| crystal | space group | case | functional | remark | result |
|---|---|---|---|---|---|
| SbNbC2 | - | two-dimensional structure, -2.4% uniaxial strain in its plane, at right angles to a shortest lattice vector | PBEsol | doubtful | VBM depth below vacuum 5.85 eV |
| tetragonal LiSbS2 | I41/amd | - | MACE-MPA-0 (machine-learned potential) | - | ΔE relative to P3m1 -89.36 meV per atom |